Au-Sn compound AuSn (space group P6<sub>3</sub>/mmc), NiAs-type structure by r²SCAN → a 4.357 Å, lattice parameter c 5.607 Å [expt.: a = 4.323, c = 5.523 Å (NiAs (B8) type, powder, X-ray diffraction)]
the reaction Ti(CH3)Cl* → Ti(CH3)* + Cl* on Al-terminated Al3Ti(110) precovered with 5.7 Al(CH3) per nm², 1.4 nm² cell by harmonic transition-state theory on RPBE//rev-vdW-DF2 (remark: an adsorbed state may be short-lived; the layer has a lower arrangement that the search missed; the barrier may be too high, as the path starts above the reactants' lowest state; the layer rearranges into a higher form than its reference, and a lower one may exist; the search may have missed a lower arrangement of the layer) → log₁₀(k_−1/s⁻¹), reverse step, per site with θ = 1 for each reacting adsorbate, T = 300 °C 3.8
ZrCp(NMe2)3 adsorbed on bare β-Si3N4(0001), coverage 0.67 per nm², intact by r²SCAN+rVV10 (remark: partly dissociated, with a bond stretched by over 18%; the surface is metastable, as it has a lower form) → shortest bond from adsorbate Zr to surface N 2.31 Å, shortest bond from adsorbate N to surface Si 1.78 Å, largest-magnitude change in Zr-C bond length on adsorption (signed) 1.960 Å, largest-magnitude change in Zr-N bond length on adsorption (signed) 0.378 Å, largest C-C bond length change upon adsorption 0.058 Å
aminated monoclinic HfO2(001), with 3.8 bridging NH2 and 3.8 bridging OH per nm², surface N atom (bonded to 2 H, and to C of the adsorbate; donating an H bond to O; 1.7 Å above the adsorbate-free surface's top heavy atom) beside reacted W(CO)6 (turned into C6H2NO6W (with NH2 from the slab, on Hf)), coverage 0.95 per nm² by r²SCAN on r²SCAN+rVV10 geometries (remark: the surface is metastable, as it has a lower form; other products may be lower) → ground-state QTAIM charge of N -1.42 e, atoms-in-molecules (AIM) charge on N with the core vacancy present and its charge counted -1.34 e